Computed values

Calculations on the CuPt-type In0.5Ga0.5P (11-20) surface (8.1 Å slab) with DFT (LDA) yield a theoretical band gap of 1.30 eV. In experiments on bulk In0.5Ga0.5P (CuPt-ordered, R3m), the band gap is 1.85 eV (298 K, ordered alloy, smallest gap observed).

With r2SCAN+D3(BJ), we obtain for bismuthinite (bismuth(III) sulfide) a theoretical band gap of 1.46 eV. When Bi2S3 (Pnma) is measured, the band gap is 1.3 eV (298 K).